r²SCAN+D3(BJ) gives FeNb2S6 [No. 8] (remark: doubtful) a hole eff. mass (directional harmonic avg.) of 2.447 m_e.
HSEsol gives Sn substituting for Hf in Ba3ScHf2O9 [P-3m1] (1 in 4) a mean density of states in a window of roughly ±0.4 eV centred on E_F of 0.494 states/eV per atom.